First-principles data

When NaAlNBr (R3m) is calculated with PBE+D3(BJ), the ΔEf is -0.14 eV/atom.
We ran PET-MAD-S 1.6 (machine-learned potential) on Li6Sn5Al (P3m1) and found that its ΔEf is -0.23 eV/atom.
We ran PET-OMat-S (machine-learned potential) on LiZn (Pm-3m) and found that its ΔEf is -0.17 eV/atom.
We ran DFT-PBE on Al4P2AsSb (Amm2) and found that its ΔEf is -0.43 eV/atom.
When PdSe (Fm-3m) is calculated with SCAN (remark: doubtful: it includes the strain energy of another functional's geometry), the ΔEf is -0.23 eV/atom.
When Cr2SbCl (R-3m) is calculated with PET-OMat-S (machine-learned potential), the ΔEf is 0.05 eV/atom.
When TaTiV2O8 (Cm) is calculated with DFT-PBE (remark: doubtful: it includes the strain energy of another functional's geometry), the ΔEf is -2.70 eV/atom.
We ran DFT-PBEsol on Cr4GaSe8 (F-43m) and found that its ΔEf is -0.52 eV/atom.
We ran optB88-vdW on Sr2ZrPbO6 (P4/mmm) (remark: doubtful: it includes the strain energy of another functional's geometry) and found that its ΔEf is -2.75 eV/atom.
We ran MACE-MPA-0+D3(BJ) (machine-learned potential) on A-type Y2O3 and found that its ΔEf is -3.74 eV/atom. In experiments on Y2O3 (C), the formation enthalpy is -3.9494 eV/atom (298 K).
We ran rVV10 on Sr2TiNbO6 (P4/mmm) (remark: doubtful: it includes the strain energy of another functional's geometry) and found that its ΔEf is -3.20 eV/atom.
We ran PW91 on t-HfO2 (remark: doubtful: it includes the strain energy of another functional's geometry) and found that its ΔEf is -3.48 eV/atom. In experiments on HfO2 (phase not stated), the formation enthalpy is -1113.5 kJ/mol (298 K).
When Sn3GeO8 (Pmmm) is calculated with DFT-PBE, the ΔEf is -1.59 eV/atom.
We ran MACE-MPA-0 (machine-learned potential) on KCo2Al9 (P6/mmm) and found that its ΔEf is -0.29 eV/atom.
When InSb3Se2Te4 (R3m) is calculated with PBE+D3(BJ), the ΔEf is -0.21 eV/atom.
When MgTaInC (P-6m2) is calculated with SevenNet-l3i5 (machine-learned potential), the ΔEf is -0.18 eV/atom.
When Mg2LiGe (F-43m) is calculated with DFT-PBEsol, the ΔEf is -0.14 eV/atom.
We ran PET-OMat-S (machine-learned potential) on GeC (P-6m2) and found that its ΔEf is 1.57 eV/atom.
We ran DFT-PBEsol on CoPtNi2Si4 (Pm) (remark: doubtful: it includes the strain energy of another functional's geometry) and found that its ΔEf is -0.63 eV/atom.
When AlNbO4 (P-4m2) is calculated with DFT-PBE, the ΔEf is -2.65 eV/atom.
We ran DFT (r2SCAN) on Pb4TiRuTa2O12 (I4/mmm) and found that its ΔEf is -2.17 eV/atom.
When WNbCN (I-4m2) is calculated with PET-OMat-S (machine-learned potential), the ΔEf is -0.25 eV/atom.
When TaWO5 (Pmma) is calculated with DFT (r2SCAN) (remark: doubtful: it includes the strain energy of another functional's geometry), the ΔEf is -2.55 eV/atom.
When Rb6FeGe2O8 (P-1) is calculated with PBE+U, the ΔEf is -1.95 eV/atom.